Computed values

## Sc3PtAu2In3 (space group P-62m)
DFT-r2SCAN results
Bader volume averaged over Sc sites: 11.7 Å^3
Bader volume averaged over Pt sites: 24.8 Å^3
Bader volume averaged over Au sites: 28.8 Å^3
Bader volume averaged over In sites: 20.9 Å^3